DFT results

[r²SCAN+rVV10] GeSe with an amorphous structure, reaction Ge-Ge + H2S → Ge-SH + H-Ge of one molecule with one Ge-Ge bond, at one 2.59 Å bond picked for a low transition state, with the attacked Ge bonded to 3 Se and 1 Ge, and the leaving Ge to 2 Se and 2 Ge at angles of 95°, 100° and 168° to the bond, at the transition state (remark: a learned potential made the glass; other bonds change too; a higher saddle may lie on the way): Bader effective charge of the Ge being attacked = 0.70 e, q_Bader(leaving Ge) = 0.66 e, Bader charge of the sulfur from the molecule = -0.39 e, Bader charge of the transferred hydrogen = -0.03 e